DFT results

optB88-vdW//rev-vdW-DF2 predicts that the reaction SiCl3I(a) → SiCl2I(a) + Cl(a) on δ-Ni2Si(100), Ni termination, b < a < c axis convention (remark: the same calculation in rev-vdW-DF2 missed its lab check; the saddle is mainly another motion than the bond's breaking) has an Ea from the adsorbed reactant of 0.35 eV and a transition-state energy referenced to the vapor-phase reactant of -1.00 eV.
transition-state theory on r2SCAN+rVV10 predicts that the reaction C3H9Si* + H2 → C3H10Si + H* at a full inhibitor layer of (dimethylamino)trimethylsilane (bound by SiMe3(NMe2) + H* → SiC3H9* + C2H7N; 2.8 per nm²) on amorphous SiO2 with 4.1 OH/nm² (at a gas pressure of 10 Pa, in a 1.45 nm² simulation cell) (remark: this method missed its lab check on layers' densities and losses; one patch of a glass that a learned potential made; the loss may only thin the layer; the slab has a lower form) has a log10 of the net rate per site in s⁻¹ at 150 °C, for this reaction in the absence of competing ones of -26.8, a log10 of the net rate per site in s⁻¹ at 250 °C, for this reaction in the absence of competing ones of -21.1, a log10 of the net rate per site in s⁻¹ at 350 °C, for this reaction in the absence of competing ones of -17.3 and a log10 of the net rate per site in s⁻¹ at 450 °C, for this reaction in the absence of competing ones of -14.5.
r2SCAN+rVV10 gives cluster of 5 Ir atoms on Cu(100) (most stable structure located, not reacted with the substrate) (remark: this method missed its lab check; a larger cell may hold a lower, longer shape) an island binding energy per atom with respect to well-separated adatoms (> 0 if bound) of 1.06 eV, an energy required to detach a single atom from the cluster onto the bare surface as an isolated adatom of 1.15 eV, a formation energy per metal atom (reference: bulk metal) of 1.49 eV and a cohesive energy per atom of the adsorbed cluster, including its bonding to the surface, vs. free atoms (positive = bound) of 6.09 eV.
rev-vdW-DF2 predicts that CH3* → CH2* + H* on Ir(111) has a stretched C-H bond length in the TS geometry (bond breaking) of 1.51 Å, a modulus of the imaginary harmonic frequency of the transition structure on a rigid slab of 729 1/cm, a Bader charge on the adsorbate in the transition state (net) of -0.11 e and a ΔE_ZPE‡ for the forward reaction of -0.11 eV.
PW6B95-D3(BJ)//ωB97X-D3(BJ) gives the gas-phase reaction Hf(CH3O)3Cp + B(OH)(OSiH3)2 → Hf(OB(OSiH3)2)(CH3O)3 + CpH (second reactant: a molecular model of boron's hydroxyl; surface modeled: silica) (remark: not checked against measurements; another of the model's groups binds in the highest saddle, which may lie too low; part of the path wasn't followed, so the barrier may be higher) a ΔH‡ (298 K, singlet path, vs. separated reactants) of 48.2 kJ/mol.
rev-vdW-DF2 with spin-orbit coupling predicts that a stack of MoSe2, WSe2 and WSe2 (bottom to top) in AbA BcB CbC stacking (stacking listed bottom to top, anions in uppercase, layers strained to a common in-plane lattice constant) (remark: not checked against measurements) has a K-point valence band edge referenced to the upper vacuum level of -5.091 eV, a wavefunction weight on layer 1 from the bottom at the valence band edge Ev of 0.00 %, a wavefunction weight on layer 2 from the bottom at the valence band edge Ev of 2 %, a wavefunction weight on layer 3 from the bottom at the valence band edge Ev of 98 %, an E_CBM(0.56 Γ→K) − E_vac (top side) of -4.139 eV and a layer-projected weight of the conduction band minimum (CBM) on layer 1 from the bottom of 59 %.
scalar-relativistic MP2 predicts that a two-atom system of uncharged S and Mn in free space (lowest electronic state found, head-on collision, vs. center-of-mass energy) (remark: not checked against measurements) has a closest-approach distance at 1 eV of 1.614 Å, a closest-approach distance at 3 eV of 1.536 Å, a closest-approach distance at 10 eV of 1.363 Å, a closest-approach distance at 30 eV of 1.148 Å, a closest-approach distance at 100 eV of 0.893 Å and a closest-approach distance at 300 eV of 0.690 Å.
LAK on r2SCAN geometries predicts that a Zn atom (bonded to 5 O; 2.74 Å from the defect) at interstitial H (charge -1; as H on metal; nearest metals In at 1.8 Å, Zn at 2.3 Å, Zn at 2.6 Å, Zn at 2.7 Å and In at 3.2 Å) in amorphous In-Zn-O with In:Zn = 1:1 (remark: such values missed their lab check; a learned potential made the glass; usually not the lowest form at this charge) has a ⁶⁷Zn quadrupolar coupling constant C_Q of 21.3 MHz.
r2SCAN+rVV10 gives vacancy-compensated Gd-doped Pca2₁ Hf0.5Zr0.5O2, Gd on 6.25% of cation sites and vacancies on 1.56% of O sites ((001) film, +3% biaxial strain, one Hf15Zr15Gd2O63 SQS) a mean Born dynamical charge of Gd of 3.99 e, a mean Born dynamical charge of Hf of 5.22 e, a mean Born dynamical charge of Zr of 5.28 e and a mean Born dynamical charge of O of -2.63 e.
r2SCAN+rVV10 gives butylphosphonic acid adsorbed on Mo(110) (clean surface) (1.12 nm² supercell) a minimum O(molecule)–Mo(surface) distance of 2.25 Å, a maximum relative elongation of the molecule's P–O bonds on adsorption of 4 % and a Bader charge of the adsorbate of -0.18 e.
r2SCAN+rVV10 predicts that the reaction Cl(g) → Cl(surface) on clean Pd(110) surface after uptake of 4.7 Cl atoms/nm² (0.86 nm² surface cell) (remark: this method missed its lab check; its electronic state is in doubt; r2SCAN+rVV10's magnetism here may be an artefact) has a mean reaction energy between zero coverage and this coverage of -3.45 eV.
r2SCAN ΔSCF on r2SCAN+rVV10 geometries gives a C atom (bonded to 3 H and O) of intact adsorbed MeOH on pristine RuAl (110) facet (coverage 1.00 × 10¹⁴ cm⁻²) (remark: not checked against measurements) a core-level C 1s binding-energy shift (relative to C bonded to 3 H and O in gaseous MeOH, after adding the adsorbate-free surface's work function) of -1.16 eV, an initial-state part of the C 1s shift (relative to C bonded to 3 H and O in gaseous MeOH, after adding the adsorbate-free surface's work function) of 1.30 eV and a final-state (screening) part of the C 1s shift (relative to C bonded to 3 H and O in gaseous MeOH, after adding the adsorbate-free surface's work function) of -2.46 eV.
DLPNO-CCSD(T)/CBS//B3LYP-D4 plus ωB97M-V/SMD solvation with no outer waters predicts that the ligand substitution [Sn(H2O)5]²⁺ + C6H5N3 ⇄ [Sn(C6H5N3)(H2O)3]²⁺ + 2 H2O in aqueous medium (ligand, in any protonation state: benzotriazole) (remark: the same calculation in ωB97M-V/SMD missed its lab check; the method's mean absolute error on like measurements is 9.5 log units) has a log K for binding at 25 °C of 0.7.
ωB97M-V//ωB97X-D3(BJ) gives gaseous SiMe2(NH2)2 (name: diaminodimethylsilane) (remark: not checked against measurements) an IE_v of 9.18 eV and an adiabatic IE of 8.48 eV.
PBE0-D3(BJ)//ωB97X-D3(BJ) predicts that the gas-phase dissociative electron attachment e⁻ + GeMeBr3 → GeBr3⁻ + CH3 (remark: not checked against measurements) has a thermochemical threshold Eth(0 K) of -0.66 eV.
PBE0-D3(BJ)/SMD//B3LYP-D4 with 12 explicit outer waters gives the acid–base equilibrium [Cd(C3H4N2)(H2O)5]²⁺ ⇌ H⁺ + [Cd(C3H4N2)(OH)(H2O)4]⁺ in aqueous medium (ligand, in any protonation state: imidazole) (remark: the same calculation in ωB97M-V/SMD missed its lab check; the method's mean absolute error on like measurements is 2.2 log units) a pKa (25 °C) of 7.5.